Crystal; Method; Remark; Result
MoOCl2* → MoOCl* + Cl* on the Si-terminated Mo3Si(110) surface; harmonic transition-state theory on rev-vdW-DF2; "this method missed its lab check on barriers; the saddle is mainly another motion than the bond's breaking"; "log10 of the forward rate constant in s⁻¹ at 200 °C 11.4; log10 of the forward rate constant in s⁻¹ at 300 °C 11.7; log10 of the forward rate constant in s⁻¹ at 400 °C 11.8; log₁₀(k_−1/s⁻¹), reverse step, per site with θ = 1 for each reacting adsorbate, T = 300 °C 10.7"
conversion of adsorbed CH2CCH and adsorbed oxygen into adsorbed CHCCH and adsorbed OH on Ru(10-11); harmonic transition-state theory on rev-vdW-DF2; this method missed its lab check on barriers; "common logarithm of the rate constant of the forward reaction in s⁻¹ per site, at 200 °C and unit coverages -1.3; common logarithm of the rate constant of the forward reaction in s⁻¹ per site, at 300 °C and unit coverages 1.3; common logarithm of the rate constant of the forward reaction in s⁻¹ per site, at 400 °C and unit coverages 3.1; log₁₀(k_−1/s⁻¹), reverse step, per site with θ = 1 for each reacting adsorbate, T = 300 °C 2.2"